Simulation summary

Within r²SCAN+rVV10, the Sn_4 cluster on Mo(110) with a 1/2 ML (2×1) O overlayer in threefold hollows (without surface reaction) (remark: this method missed its lab check; a larger cell may hold a lower, longer shape) is found to have an energy of the heaped or upright form less the flat-lying form of 0.60 eV.

a T-phase (P42/nmc) ZrO2 (112) film with 8 layers of metal ions and vacuum on both sides (Miller indices referred to a 3.6 × 3.6 × 5.2 Å cell, NH substituted for O, 1 per 37 Å² surface cell on each side) was studied in one-shot HSE06 on r²SCAN+rVV10 orbitals and geometries (remark: not checked against measurements; the bare film is only metastable), where its energy change from the bare film (per O replaced by NH, taking up NH3 and giving off H2O, negative if favorable) equals 0.874 eV.

Within HSE06, a Mn atom occupying a Ga lattice site next to a Li interstitial in GaN (charge 0, spin 5/2, about Cs symmetry, nucleus: Mn with 4 N at 1.99 to 2.15 Å and 1 Li at 2.31 Å, part of the defect and with the most spin) (remark: transition-metal guests' couplings missed their lab check; the orbital term is left out, and may be large) is found to have an isotropic ⁵⁵Mn hyperfine coupling a of -90.0 MHz and an axial ⁵⁵Mn hyperfine coupling b (A∥ = a + 2b) of -0.61 MHz.

An O atom (bonded to 4 Zn; to 3 Zn without the defect; 2.68 Å from the defect) at interstitial H (charge -1; as H on metal; nearest metals Zn at 1.7 Å, Zn at 1.7 Å, Zn at 2.2 Å, Zn at 2.8 Å and Zn at 3.4 Å) in gallium zinc oxide (amorphous, 1 Ga per 5 Zn) was studied in HSE06 on r²SCAN geometries (remark: such values missed their lab check; a learned potential made the glass; usually not the lowest form at this charge), where its quadrupole coupling C_Q of ¹⁷O equals 2.55 MHz.